DFT results

[RPBE//rev-vdW-DF2] loss of one H atom from adsorbed NH3 to the Ru(10-15) surface, leaving NH2* and H*, at an oxygen precoverage of 8.9 atoms per nm², supercell area of 1.35 nm² (remark: the barrier may be too high, as the path starts above the reactants' lowest state; the layer rearranges into a higher form than its reference, and a lower one may exist; the search may have missed a lower arrangement of the layer; any barrier to entering the layer is left out): transition-state energy referenced to the vapour-phase reactant = 0.56 eV
[optB88-vdW//rev-vdW-DF2] N2H4* → 2 NH2* on Br-precovered Mo(110) (6.2 Br/nm²), supercell area of 1.12 nm² (remark: the same calculation in rev-vdW-DF2 missed its lab check on clean surfaces' barriers; any barrier to entering the layer is left out): transition-state energy referenced to the vapour-phase reactant = -1.05 eV